compound & space group & method & remark & energy of mixing from ZnO2 and ZnSe2 in the Fm-3m structure [meV/atom] \\
\hline
Zn$_2$Se$_3$O & Pn$\bar{3}$m & mBEEF & doubtful: the cell and its end members may not have kept one structure & 85.18 \\